## Na2ZnPbO4 in I-4m2, No. 119, pressurized to 3 GPa
HSE03 results
calculated min. direct gap: 2.697 eV

## manganese chromite (MnCr2O4) in I41md, No. 109
DFT-PBE results
remark: doubtful
directional harmonic mean hole mass ⟨1/mh*⟩⁻¹: 3.642 mₑ

## Zr2CN in P4/mmm, No. 123, +3% biaxial strain in (100), no Poisson relaxation
PBEsol+SOC results
calculated bandgap: 0.00 eV

## delta-AuSn in P63/mmc, No. 194, -4.5% (11-20) biaxial strain
DFT-PBEsol results
density of states within about 0.2 eV of the Fermi energy: 0.364 states/eV per atom
E_strain: 41.28 meV atom⁻¹
average in-plane stress (tensile positive): -6.566 GPa

## NaSrIn3P4 in P-43m, No. 215
r²SCAN+rVV10 results
electron effective mass m*: 0.08 mₑ

## KScO2 in R-3m, No. 166
PW91 results
calculated min. direct gap: 4.178 eV

## Mo2GaC MAX phase in P63/mmc, No. 194, -2.4% (11-20) biaxial strain
DFT-PBEsol results
volume: 12.7 Å³ per atom

## tin dioxide (SnO2) in P6222, No. 180
HSE06@PBE results
calculated bandgap: 3.46 eV
experimental value: SnO2 (tetragonal): band gap 3.6 eV (bulk value)

## GaAlSb2 in Cm, No. 8, +0.8% [001] uniaxial strain
PET-OMAD-S (machine-learned potential) results
E_strain: 0.348 meV atom⁻¹
axial stress under uniaxial loading (tensile positive): 0.489 GPa

## HfCrN2 in P-6
WC results
density of states within about 0.4 eV of the Fermi energy: 0.455 states/eV per atom

## In3GaO6 in R3, +3% biaxial strain in the (0001) plane
PET-OMat-S+D3(BJ) (machine-learned potential) results
volume: 12.6 Å³ per atom

## Ga7AlN8 in Cm, -0.5% uniaxial strain along [010]
DFT (LDA) results
directional harmonic mean hole mass ⟨1/mh*⟩⁻¹: 0.459 mₑ

## cubic calcium titanate
GW (G0W0 from PBE) results
calculated min. direct gap: 3.840 eV
experimental value: CaTiO3 (orthorhombic perovskite, Pnma): smallest direct gap 3.5 eV (Gamma-Gamma, approximate)

## Pb4S2SeTe in P3m1, No. 156
PET-OMat-S (machine-learned potential) results
volume: 37.6 Å³ per atom

## RuCo2Cu in Cm, No. 8
DFT (LDA) results
density of states within about 0.2 eV of the Fermi energy: 1.433 states/eV per atom
average vF: 2.160 10⁵ m/s
near-EF spin polarization: -22.76 %
max. atomic spin moment ms: 1.424 μ_B

## Pb4SnSe5 in I4/mmm, No. 139, +2.4% biaxial strain in (001), no Poisson relaxation
DFT-PBE results
calculated min. direct gap: 0.237 eV